Simulation summary

Compound  Symmetry  Functional  Result
scandium gold germanide Sc2AuGe2  P4/mbm  DFT-r2SCAN  plasma frequency 3.67 eV; rms Fermi velocity 4.61 ×10⁵ m/s; resistivity times mean free path 17.5 ×10⁻¹⁶ Ω m²; lowest plasma frequency 3.60 eV; highest plasma frequency 3.71 eV; resistivity times mean free path along best axis 15.8 ×10⁻¹⁶ Ω m²
intermetallic CaAgGa3  Cmcm  DFT-r2SCAN  plasma frequency 5.44 eV; rms Fermi velocity 8.50 ×10⁵ m/s; resistivity times mean free path 15.1 ×10⁻¹⁶ Ω m²; lowest plasma frequency 5.06 eV; highest plasma frequency 5.81 eV; resistivity times mean free path along best axis 13.8 ×10⁻¹⁶ Ω m²
PdSe2  Pa-3  DFT-r2SCAN  plasma frequency 3.49 eV; rms Fermi velocity 4.02 ×10⁵ m/s; resistivity times mean free path 18.4 ×10⁻¹⁶ Ω m²
intermetallic TiTaMn2  P4/mmm  DFT-r2SCAN  plasma frequency 5.45 eV; rms Fermi velocity 5.45 ×10⁵ m/s; resistivity times mean free path 10.0 ×10⁻¹⁶ Ω m²; lowest plasma frequency 5.41 eV; highest plasma frequency 5.52 eV; resistivity times mean free path along best axis 9.86 ×10⁻¹⁶ Ω m²
TiMoCo6  Pmm2  DFT-r2SCAN  plasma frequency 2.47 eV; rms Fermi velocity 1.79 ×10⁵ m/s; resistivity times mean free path 15.8 ×10⁻¹⁶ Ω m²; lowest plasma frequency 1.82 eV; highest plasma frequency 3.07 eV; resistivity times mean free path along best axis 10.5 ×10⁻¹⁶ Ω m²
intermetallic BaIr6Ga12  R-3m  DFT-r2SCAN  plasma frequency 3.39 eV; rms Fermi velocity 5.15 ×10⁵ m/s; resistivity times mean free path 24.3 ×10⁻¹⁶ Ω m²; lowest plasma frequency 2.88 eV; highest plasma frequency 3.62 eV; resistivity times mean free path along best axis 22.2 ×10⁻¹⁶ Ω m²
CrTeSe4  P2/m  r2SCAN+rVV10  plasma frequency 1.73 eV; rms Fermi velocity 3.14 ×10⁵ m/s; resistivity times mean free path 56.5 ×10⁻¹⁶ Ω m²; lowest plasma frequency 1.43 eV; highest plasma frequency 2.07 eV; resistivity times mean free path along best axis 40.4 ×10⁻¹⁶ Ω m²
intermetallic Ti2Rh5Al  Pbam  DFT-r2SCAN  plasma frequency 2.96 eV; rms Fermi velocity 2.92 ×10⁵ m/s; resistivity times mean free path 17.9 ×10⁻¹⁶ Ω m²; lowest plasma frequency 2.06 eV; highest plasma frequency 3.35 eV; resistivity times mean free path along best axis 13.6 ×10⁻¹⁶ Ω m²
SbSe2  R-3m  r2SCAN+rVV10  plasma frequency 3.28 eV; rms Fermi velocity 4.22 ×10⁵ m/s; resistivity times mean free path 21.3 ×10⁻¹⁶ Ω m²; lowest plasma frequency 1.85 eV; highest plasma frequency 3.80 eV; resistivity times mean free path along best axis 16.3 ×10⁻¹⁶ Ω m²
intermetallic CoNi15Zn4  P4/mmm  DFT-r2SCAN  plasma frequency 4.66 eV; rms Fermi velocity 3.76 ×10⁵ m/s; resistivity times mean free path 10.8 ×10⁻¹⁶ Ω m²; lowest plasma frequency 4.07 eV; highest plasma frequency 4.93 eV; resistivity times mean free path along best axis 9.39 ×10⁻¹⁶ Ω m²
intermetallic Sr4Pt2Zn3  C2/m  DFT-r2SCAN  plasma frequency 3.04 eV; rms Fermi velocity 4.22 ×10⁵ m/s; resistivity times mean free path 24.6 ×10⁻¹⁶ Ω m²; lowest plasma frequency 2.32 eV; highest plasma frequency 3.38 eV; resistivity times mean free path along best axis 20.8 ×10⁻¹⁶ Ω m²
TiPd2CuAu  P21/m  DFT-r2SCAN  plasma frequency 3.68 eV; rms Fermi velocity 3.60 ×10⁵ m/s; resistivity times mean free path 14.1 ×10⁻¹⁶ Ω m²; lowest plasma frequency 3.13 eV; highest plasma frequency 4.21 eV; resistivity times mean free path along best axis 9.89 ×10⁻¹⁶ Ω m²
intermetallic MgAuGa  Pnma  DFT-r2SCAN  plasma frequency 5.79 eV; rms Fermi velocity 8.87 ×10⁵ m/s; resistivity times mean free path 13.9 ×10⁻¹⁶ Ω m²; lowest plasma frequency 5.53 eV; highest plasma frequency 6.05 eV; resistivity times mean free path along best axis 12.1 ×10⁻¹⁶ Ω m²
intermetallic SrPtCu  Imma  DFT-r2SCAN  plasma frequency 3.48 eV; rms Fermi velocity 6.12 ×10⁵ m/s; resistivity times mean free path 26.1 ×10⁻¹⁶ Ω m²; lowest plasma frequency 3.38 eV; highest plasma frequency 3.60 eV; resistivity times mean free path along best axis 24.5 ×10⁻¹⁶ Ω m²
intermetallic Sc2HfCu  P4/mmm  DFT-r2SCAN  plasma frequency 3.73 eV; rms Fermi velocity 3.25 ×10⁵ m/s; resistivity times mean free path 12.1 ×10⁻¹⁶ Ω m²; lowest plasma frequency 2.95 eV; highest plasma frequency 4.07 eV; resistivity times mean free path along best axis 10.3 ×10⁻¹⁶ Ω m²
NbPdAu2  P4/mmm  DFT-r2SCAN  plasma frequency 5.58 eV; rms Fermi velocity 6.54 ×10⁵ m/s; resistivity times mean free path 11.1 ×10⁻¹⁶ Ω m²; lowest plasma frequency 5.07 eV; highest plasma frequency 5.82 eV; resistivity times mean free path along best axis 10.3 ×10⁻¹⁶ Ω m²